Simulation summary

CaV2Ru3 (P4/mmm) | DFT-r2SCAN | shear elastic modulus: 73.4 GPa | Young's modulus E: 189 GPa | Poisson's coefficient ν: 0.29 | mass density: 7.99 g/cc | bulk modulus B: 145 GPa | A^U: 0.44
Mn<sub>11</sub>TiZr (Cm) | DFT-r2SCAN | shear elastic modulus: 60.8 GPa | Young's modulus E: 143 GPa | Poisson's coefficient ν: 0.17 | mass density: 6.24 g/cc | bulk modulus B: 72.6 GPa | A^U: 0.29